Simulation summary

HSE06 hybrid DFT gives a (10-10) film of Ca6PdBi2 (about 7 Å thick (on the ordered crystal's own axes), with Sr for the outermost Ca) a calculated band gap of 0.00 eV.
HSE06 hybrid DFT predicts that the (001) surface of NiSeS [P213] (11.3 Å film) has a calculated band gap of 0.00 eV.
HSE06 hybrid DFT gives the Fe-Ir compound Fe4Ir [I4/m] a calculated band gap of 0.00 eV.
HSE12 predicts that the (10-10) surface plane of Ti-Nb-Ni-Zn compound TiNbNi2Zn2 [P-3m1] (slab thickness = 14.7 Å) has a calculated band gap of 0.00 eV.
r2SCAN meta-GGA predicts that K2Cd2F2Br3Cl [Pm] has a calculated band gap of 3.95 eV.
DFT (PBEsol) gives the (110) surface plane of rubidium potassium cobalt hydride Rb2KCoH6 [Fm-3m] (slab thickness = 11.7 Å) a calculated band gap of 1.13 eV.
HSE06 hybrid DFT predicts that Ca3Pt4Si2 [C2/m] has a calculated band gap of 0.00 eV.
SCAN gives scheelite-type sodium perrhenate a calculated band gap of 3.85 eV.
HISS gives RbBeI3 [C2/m] a calculated band gap of 5.31 eV.
r²SCAN-L gives the Ba-Mg-Cu compound BaMgCu [P4/nmm] a calculated band gap of 0.00 eV.
HSE06 hybrid DFT gives the (110) surface plane of Y-Zr-Zn compound YZr2Zn [P4mm] (slab thickness = 7.0 Å) a calculated band gap of 0.00 eV.
TM predicts that a (010)-oriented film of potassium lithium antimonide KLi2Sb (~14 Å thick, indexed on the ordered crystal's axes) has a calculated band gap of 1.11 eV.
DFT (PBEsol) predicts that the (101) surface of Ba2La4Sb3O2 [I4/mmm] (14.5 Å film) has a calculated band gap of 0.00 eV.
HSE06 hybrid DFT gives the (100) surface of SrPt2ZnGe [I-4m2] (6.5 Å film) a calculated band gap of 0.00 eV.
When NiWO4 (P2/c) is measured, the band gap is 2.97 eV (wolframite). HLE16 gives NiWO4 (nickel tungstate) [P2/c] (remark: not the ground state) a calculated band gap of 0.66 eV.
r2SCAN meta-GGA predicts that the Ti-Mo-Ru compound Ti5MoRu4 [P4/mmm] has a calculated band gap of 0.00 eV.
DFT (PBEsol) predicts that the (110) surface of TiNb2Mn3 [P4/mmm] (6.4 Å film) has a calculated band gap of 0.00 eV.
BLYP predicts that the (001) surface of LaRuSn [C2/m] (14.9 Å film) has a calculated band gap of 0.00 eV.
HSE06 hybrid DFT gives the (001) surface of Fe8Sn [I4/mmm] (3.6 Å film) a calculated band gap of 0.00 eV.
Experiment gives bulk Sc2O3 (Ia-3) a band gap of 6.0 eV (approximate). HISS gives a Gd2S3-type scandia(100) slab (slab thickness = 8.4 Å) a calculated band gap of 5.24 eV.
HISS+SOC predicts that a Ba2HgPSb(100) slab [P2_1/m] (slab thickness = 7.6 Å) has a calculated band gap of 1.04 eV.
DFT (PBEsol) gives the Y-Au-Zn-Ga compound Y3AuZn2Ga3 [P-62m] a calculated band gap of 0.00 eV.
HISS gives the (11-20) surface of InAlPSb [P3m1] (6.3 Å film) a calculated band gap of 1.40 eV.
HSE03 predicts that the (100) surface of CrP2 [C2/m] (10.6 Å film) has a calculated band gap of 0.00 eV.